Simulation summary

Sn<sub>2</sub>MgSrO<sub>6</sub> (space group R3)
functional: DFT-PBEsol
formation energy per atom: -2.21 eV/atom